Computed values

| compound | space group | method | remark | result |
|---|---|---|---|---|
| Ba1 Cu1 Na2 O8 V2 | C2/c | r2SCAN meta-GGA | - | formation energy from the elements -2.43 eV atom⁻¹ |
| CdZnGe2As4 | I-4 | HSE06 hybrid DFT | - | magnetic moment per atom 0.00 Bohr magnetons per atom |
| monoclinic NaSbS2 | C2/c | r2SCAN meta-GGA | - | formation energy from the elements -0.81 eV atom⁻¹ |
| Hf6 Ru1 Sb2 | P-62m | r2SCAN meta-GGA | - | ε at σ_max in tension 31 %; c-axis ideal tensile strength σ_ideal 19.0 GPa |
| B2 Na3 O6 Sc1 | P2_1/c | r2SCAN meta-GGA | - | D_calc 2.91 g/cm3; energy above the lowest-energy combination of other phases -14 meV atom⁻¹; cohesion energy 5.73 eV atom⁻¹ |
| Hf1 Mn3 | P3m1 | r2SCAN+DMFT at 600 K with a fixed double counting, paramagnetic | - | gap in the paramagnetic DMFT spectral function 0.0 eV; maximum DMFT instantaneous local moment √⟨m_z²⟩ 3.77 μ_B; maximum persistent local magnetic moment along one axis in the paramagnetic state (DMFT) 3.60 μ_B |
| Co3 Fe2 Mn1 | P4/mmm | OFR2 | - | maximum local moment m_max 3.15 μ_B; magnetic polarization J 2.39 T; absolute DOS spin polarization at EF 46 %; energy change from FM to the most stable non-FM ordering 151 meV per magnetic atom |
| Al5 Mn2 Sc1 | I4/mmm | the RPA on formation and cohesion (on r2SCAN's orbitals) | from α-Mn | formation energy in the random phase approximation -0.36 eV atom⁻¹ |